compound	system	functional	remark	initial-state chemical shift of the Ga 1s binding energy from its mean in the defect-free film [eV]	Ga 1s binding energy shift without final-state effects, relative to the same atom in the absence of the defect [eV]
InGaZnO$_4$ (amorphous, low density, 5.24 g/cm³)	Ga atom (bonded to 4 O; 2.61 Å from the defect) at interstitial H (charge -1; as a hydroxyl; nearest metals Ga at 2.4 Å, Zn at 2.5 Å, Ga at 2.6 Å, Zn at 2.6 Å and Zn at 3.0 Å)	r²SCAN	not checked against measurements; a learned potential made the glass; metals trap two of the electrons, and in HSE06 such forms are almost never as stable as charge +1; includes a lasting rearrangement of the glass; without the cell's charged background, about 0.2 eV higher per unit of positive charge; with the core hole its sign may differ	0.42	0.36